Computed values

According to DFT (r2SCAN), Pb3Cd2S3Te2 (R3m) (+3% uniaxial strain along [1-100], other dimensions held) has a theoretical minimum vertical band gap of 1.278 eV.
According to DFT (LDA), AgCd2InS4 (I-42m) has a theoretical minimum vertical band gap of 0.429 eV.
At the MGGAC level, C15H26O3S (P1) (external pressure of 0.5 GPa) shows a theoretical minimum vertical band gap of 5.038 eV.
At the DD-RSH-CAM level, TiGeO4 (I-4) (+1.5% biaxial (001) strain at constant perpendicular cell length) shows a theoretical minimum vertical band gap of 9.413 eV.
According to DD-PBE0, InAl3As2P2 (P3m1) has a theoretical minimum vertical band gap of 2.238 eV.
According to AM05, scandium indium aluminum nitride (Sc3InAl2N6) (Amm2) has a theoretical minimum vertical band gap of 0.694 eV.
At the evGW0@r2SCAN level, In2AlP2As (Cm) shows a theoretical minimum vertical band gap of 1.812 eV.
At the hybrid DFT (HSE06) level, Cd2SnSSe2 (P-3m1) (cell parameters taken from Pb2SnSSe2) shows a theoretical minimum vertical band gap of 1.046 eV.
At the HISS level, C18H14O2S2 (P-1) (external pressure of 4 GPa) shows a theoretical minimum vertical band gap of 1.628 eV.
At the HSE06@PBE level, Rb3Cl2Br (P-3m1) (on the lattice of K3Cl2Br) shows a theoretical minimum vertical band gap of 6.129 eV.
According to hybrid DFT (HSE06), ScSnCl5 (Immm) has a theoretical minimum vertical band gap of 3.876 eV.
According to MS2, CsPdO6Br (P312) has a theoretical minimum vertical band gap of 2.069 eV.